First-principles data

r2SCAN+rVV10 gives monoclinic CsAgAsSe₃ [C2/m, no. 12] an electron occupation of the 4p subshell per arsenic atom of 2.9, an electron occupation of the 4p subshell per selenium atom of 4.6 and an occupied Se 4p band center relative to the valence band maximum of -1.91 eV.
r2SCAN meta-GGA gives monoclinic Au₄InGaBi₂ intermetallic [P2/m, no. 10] an electron occupation of the 5d subshell per gold atom of 9.6, a centroid of the occupied Au 5d PDOS (E_F = 0) of -4.74 eV, an electron occupation of the 5s subshell per indium atom of 1.5, a centroid of the occupied In 5s PDOS (E_F = 0) of -5.43 eV, an electron occupation of the 5p subshell per indium atom of 2.0 and a centroid of the occupied In 5p PDOS (E_F = 0) of -3.77 eV.
r2SCAN+U predicts that CuMg14CoO16 [Pmmm] has an electron occupation of the 3d subshell per copper atom of 9.3, an occupied Cu 3d band center relative to the valence band maximum of -2.68 eV, an electron occupation of the 3d subshell per cobalt atom of 7.2, an occupied Co 3d band center relative to the valence band maximum of -3.26 eV, an electron occupation of the 2p subshell per oxygen atom of 5.5 and an occupied O 2p band center relative to the valence band maximum of -3.66 eV.
r2SCAN+rVV10 gives Ra(OH)2·3H2O [Pnma] an electron occupation of the 2p subshell per oxygen atom of 5.1, an occupied O 2p band center relative to the valence band maximum of -2.53 eV, an electron occupation of the 1s subshell per hydrogen atom of 0.4 and an occupied H 1s band center relative to the valence band maximum of -5.79 eV.
r2SCAN meta-GGA predicts that monoclinic Hf₂Fe₂Si₂C [C2/m, no. 12] has an electron occupation of the 5d subshell per hafnium atom of 3.1, a centroid of the occupied Hf 5d PDOS (E_F = 0) of -3.25 eV, an electron occupation of the 3d subshell per iron atom of 6.9, a centroid of the occupied Fe 3d PDOS (E_F = 0) of -2.48 eV, an electron occupation of the 3p subshell per silicon atom of 3.0 and a centroid of the occupied Si 3p PDOS (E_F = 0) of -4.17 eV.
r2SCAN meta-GGA predicts that cubic Zn(NO₃)₂ [Pa3̄, no. 205] has an electron occupation of the 3d subshell per zinc atom of 10, an occupied Zn 3d band center relative to the valence band maximum of -4.39 eV, an electron occupation of the 2p subshell per nitrogen atom of 1.8, an occupied N 2p band center relative to the valence band maximum of -7.93 eV, an electron occupation of the 2p subshell per oxygen atom of 4.5 and an occupied O 2p band center relative to the valence band maximum of -3.42 eV.
r2SCAN+U+rVV10 predicts that monoclinic vanadium fluoride (VF₄) [C2/m, no. 12] has an electron occupation of the 3d subshell per vanadium atom of 2.7, an occupied V 3d band center relative to the valence band maximum of -3.47 eV, an electron occupation of the 2p subshell per fluorine atom of 5.5 and an occupied F 2p band center relative to the valence band maximum of -3.60 eV.
r2SCAN meta-GGA predicts that tetragonal ZrIrIn₅ intermetallic [P4/mmm, no. 123] has an electron occupation of the 5p subshell per indium atom of 2.0 and a centroid of the occupied In 5p PDOS (E_F = 0) of -3.94 eV.
r2SCAN meta-GGA gives tetragonal iron platinum arsenide (FePt₅As) [P4/mmm, no. 123] an electron occupation of the 4p subshell per arsenic atom of 3.5 and a centroid of the occupied As 4p PDOS (E_F = 0) of -5.79 eV.
r2SCAN meta-GGA gives monoclinic Pd₄AuBi intermetallic [C2/m, no. 12] an electron occupation of the 4d subshell per palladium atom of 9.4, a centroid of the occupied Pd 4d PDOS (E_F = 0) of -2.47 eV, an electron occupation of the 5d subshell per gold atom of 9.7, a centroid of the occupied Au 5d PDOS (E_F = 0) of -4.34 eV, an electron occupation of the 6s subshell per bismuth atom of 1.7 and a centroid of the occupied Bi 6s PDOS (E_F = 0) of -11.36 eV.
r2SCAN+rVV10 gives C2H10Co2F4N2O6P2 [C2/c] an electron occupation of the 2p subshell per carbon atom of 2.8, an occupied C 2p band center relative to the valence band maximum of -6.78 eV, an electron occupation of the 3p subshell per phosphorus atom of 1.0, an occupied P 3p band center relative to the valence band maximum of -7.19 eV, an electron occupation of the 2p subshell per oxygen atom of 5.1 and an occupied O 2p band center relative to the valence band maximum of -4.86 eV.
r2SCAN meta-GGA gives monoclinic palladium platinum boride (Pd₂Pt₃B₂) [C2/m, no. 12] an electron occupation of the 4d subshell per palladium atom of 9.2, a centroid of the occupied Pd 4d PDOS (E_F = 0) of -3.19 eV, an electron occupation of the 5d subshell per platinum atom of 8.9, a centroid of the occupied Pt 5d PDOS (E_F = 0) of -3.91 eV, an electron occupation of the 2p subshell per boron atom of 2.4 and a centroid of the occupied B 2p PDOS (E_F = 0) of -5.57 eV.
r2SCAN meta-GGA gives K2BaCeF8 [I-4m2] an electron occupation of the 4f subshell per cerium atom of 0.8, an occupied Ce 4f band center relative to the valence band maximum of -0.96 eV, an electron occupation of the 2p subshell per fluorine atom of 5.6 and an occupied F 2p band center relative to the valence band maximum of -0.99 eV.
r2SCAN meta-GGA predicts that tetragonal potassium barium yttrium fluoride (K₂BaYF₈) [I4̄m2, no. 119] has an electron occupation of the 3p subshell per potassium atom of 6.0, a centroid of the occupied K 3p PDOS (E_F = 0) of -9.11 eV, an electron occupation of the 5p subshell per barium atom of 5.9, a centroid of the occupied Ba 5p PDOS (E_F = 0) of -8.28 eV, an electron occupation of the 4d subshell per yttrium atom of 0.9 and a centroid of the occupied Y 4d PDOS (E_F = 0) of -1.88 eV.
r2SCAN+rVV10 predicts that orthorhombic C [Fmmm, no. 69] has an electron occupation of the 2p subshell per carbon atom of 2.9 and a centroid of the occupied C 2p PDOS (E_F = 0) of -7.20 eV.
r2SCAN+rVV10 gives triclinic C₆H₄N₃Cl [P1̄, no. 2] an electron occupation of the 2p subshell per carbon atom of 2.6, an occupied C 2p band center relative to the valence band maximum of -5.60 eV, an electron occupation of the 1s subshell per hydrogen atom of 0.7, an occupied H 1s band center relative to the valence band maximum of -6.57 eV, an electron occupation of the 2p subshell per nitrogen atom of 3.4 and an occupied N 2p band center relative to the valence band maximum of -4.72 eV.
r2SCAN meta-GGA gives monoclinic gadolinium tantalum oxide (GdTa₃O₉) [P2₁/m, no. 11] an electron occupation of the 2p subshell per oxygen atom of 4.9 and an occupied O 2p band center relative to the valence band maximum of -2.17 eV.
r2SCAN meta-GGA gives orthorhombic AgCrGeSe₃ [Cmcm, no. 63] an electron occupation of the 4d subshell per silver atom of 9.8, an occupied Ag 4d band center relative to the valence band maximum of -4.00 eV, an electron occupation of the 3d subshell per chromium atom of 4.7, an occupied Cr 3d band center relative to the valence band maximum of -2.12 eV, an electron occupation of the 4s subshell per germanium atom of 1.7 and an occupied Ge 4s band center relative to the valence band maximum of -7.28 eV.
r2SCAN meta-GGA predicts that hexagonal scandium gold carbide (Sc₃AuC₂) [P6₃/mmc, no. 194] has an electron occupation of the 3d subshell per scandium atom of 1.7, an electron occupation of the 5d subshell per gold atom of 9.7, an occupied Au 5d band center relative to the valence band maximum of -4.38 eV, an electron occupation of the 2p subshell per carbon atom of 3.5 and an occupied C 2p band center relative to the valence band maximum of -1.16 eV.
r2SCAN+rVV10 predicts that monoclinic CsAuSiSe₃ [C2/m, no. 12] has an electron occupation of the 5p subshell per cesium atom of 6.0, an occupied Cs 5p band center relative to the valence band maximum of -8.17 eV, an electron occupation of the 5d subshell per gold atom of 9.6, an occupied Au 5d band center relative to the valence band maximum of -3.03 eV, an electron occupation of the 3p subshell per silicon atom of 2.3 and an electron occupation of the 4p subshell per selenium atom of 4.6.
r2SCAN meta-GGA gives orthorhombic magnesium nickel phosphide (Mg₂NiP) [Amm2, no. 38] an electron occupation of the 3d subshell per nickel atom of 9.0, a centroid of the occupied Ni 3d PDOS (E_F = 0) of -2.03 eV, an electron occupation of the 3p subshell per phosphorus atom of 4.5 and a centroid of the occupied P 3p PDOS (E_F = 0) of -3.98 eV.
r2SCAN meta-GGA gives tetragonal yttrium platinum gold silicide (Y₂Pt₄AuSi₃) [P4̄m2, no. 115] an electron occupation of the 3p subshell per silicon atom of 2.9 and a centroid of the occupied Si 3p PDOS (E_F = 0) of -4.28 eV.
r2SCAN meta-GGA predicts that orthorhombic ZnGa₂Al₂ intermetallic [Ibam, no. 72] has an electron occupation of the 3p subshell per aluminum atom of 2.2 and a centroid of the occupied Al 3p PDOS (E_F = 0) of -3.98 eV.
r2SCAN+rVV10 gives rhombohedral lithium lead tin chloride (Li₂PbSnCl₆) [R3, no. 146] an electron occupation of the 6s subshell per lead atom of 1.9, an occupied Pb 6s band center relative to the valence band maximum of -6.31 eV, an electron occupation of the 6p subshell per lead atom of 1.2, an electron occupation of the 5s subshell per tin atom of 1.9, an occupied Sn 5s band center relative to the valence band maximum of -4.17 eV and an electron occupation of the 5p subshell per tin atom of 1.3.
r2SCAN+U gives orthorhombic SrCeO₂Br [Cmc2₁, no. 36] an electron occupation of the 5d subshell per cerium atom of 1.3, an occupied Ce 5d band center relative to the valence band maximum of -4.47 eV, an electron occupation of the 4f subshell per cerium atom of 1.2, an occupied Ce 4f band center relative to the valence band maximum of -0.48 eV, an electron occupation of the 2p subshell per oxygen atom of 4.9 and an occupied O 2p band center relative to the valence band maximum of -3.85 eV.
r2SCAN meta-GGA gives monoclinic La₈CuAg₂ intermetallic [C2/m, no. 12] an electron occupation of the 4d subshell per silver atom of 9.7 and a centroid of the occupied Ag 4d PDOS (E_F = 0) of -5.16 eV.
r2SCAN meta-GGA gives monoclinic Rb₂Pt(CO₃)₂ [C2/m, no. 12] an electron occupation of the 2p subshell per oxygen atom of 4.8 and an occupied O 2p band center relative to the valence band maximum of -4.54 eV.
r2SCAN meta-GGA gives tetragonal yttrium hafnium platinum silicide (Y₂HfPt₃Si₄) [P4̄m2, no. 115] an electron occupation of the 4d subshell per yttrium atom of 2.1, a centroid of the occupied Y 4d PDOS (E_F = 0) of -2.85 eV, an electron occupation of the 5d subshell per hafnium atom of 3.2, a centroid of the occupied Hf 5d PDOS (E_F = 0) of -2.60 eV, an electron occupation of the 5d subshell per platinum atom of 8.9 and a centroid of the occupied Pt 5d PDOS (E_F = 0) of -4.57 eV.
r2SCAN meta-GGA predicts that triclinic AcB₂O₄I [P1̄, no. 2] has an electron occupation of the 6d subshell per actinium atom of 1.2, an occupied Ac 6d band center relative to the valence band maximum of -4.33 eV, an electron occupation of the 5f subshell per actinium atom of 0.4, an occupied Ac 5f band center relative to the valence band maximum of -3.99 eV, an electron occupation of the 2p subshell per boron atom of 1.1 and an occupied B 2p band center relative to the valence band maximum of -7.35 eV.
r2SCAN+U gives trigonal calcium indium plutonium chloride (CaInPuCl₆) [P3̄1c, no. 163] an electron occupation of the 5s subshell per indium atom of 2.0, an occupied In 5s band center relative to the valence band maximum of -1.99 eV, an electron occupation of the 5p subshell per indium atom of 0.6, an electron occupation of the 6d subshell per plutonium atom of 1.8, an electron occupation of the 5f subshell per plutonium atom of 5.2 and an occupied Pu 5f band center relative to the valence band maximum of -0.57 eV.
r2SCAN meta-GGA gives orthorhombic ordered W₀.₂₅Mo₀.₇₅ [Immm, no. 71] an electron occupation of the 5d subshell per tungsten atom of 4.8, a centroid of the occupied W 5d PDOS (E_F = 0) of -3.09 eV, an electron occupation of the 4d subshell per molybdenum atom of 5.2 and a centroid of the occupied Mo 4d PDOS (E_F = 0) of -3.02 eV.
r2SCAN+rVV10 predicts that cubic potassium mercury selenide (K₂HgSe) [Fm3̄m, no. 225] has an electron occupation of the 3p subshell per potassium atom of 6.0, an occupied K 3p band center relative to the valence band maximum of -13.75 eV, an electron occupation of the 5d subshell per mercury atom of 10, an occupied Hg 5d band center relative to the valence band maximum of -6.48 eV, an electron occupation of the 4p subshell per selenium atom of 5.3 and an occupied Se 4p band center relative to the valence band maximum of -0.75 eV.